First-principles data

TiHg in P4/mmm, (101) surface
functional: the study of adsorption in BEEF-vdW (on RPBE's structures)
spread of the adsorption energy of COOH over BEEF-vdW's ensemble: 0.22 eV
spread of the adsorption energy of COOH less that of HCOO over BEEF-vdW's ensemble: 0.16 eV
spread of the adsorption energy of HCOO over BEEF-vdW's ensemble: 0.32 eV

CaCu2In in Pmma, (100) surface, slab: large
functional: the study of adsorption in BEEF-vdW (on RPBE's structures)
spread of the adsorption energy of COOH over BEEF-vdW's ensemble: 0.22 eV
spread of the adsorption energy of HCOO over BEEF-vdW's ensemble: 0.36 eV
spread of the adsorption energy of COOH less that of HCOO over BEEF-vdW's ensemble: 0.23 eV

orthorhombic Cu12Ga3Ge in #25, (010) slab, slab: large
functional: the study of adsorption in BEEF-vdW (on RPBE's structures)
spread of the adsorption energy of COOH over BEEF-vdW's ensemble: 0.20 eV
spread of the adsorption energy of HCOO over BEEF-vdW's ensemble: 0.25 eV
spread of the adsorption energy of COOH less that of HCOO over BEEF-vdW's ensemble: 0.16 eV

Ni5Cu4 in P-3m1, (0001) surface, slab: large
functional: the study of adsorption in BEEF-vdW (on RPBE's structures)
spread of the adsorption energy of COOH over BEEF-vdW's ensemble: 0.19 eV
spread of the adsorption energy of HCOO over BEEF-vdW's ensemble: 0.25 eV
spread of the adsorption energy of COOH less that of HCOO over BEEF-vdW's ensemble: 0.16 eV